According to r2SCAN, ZnPbF₆ (112̄0) [R3̄] (13.1 Å thick film) has a calculated band gap of 2.54 eV.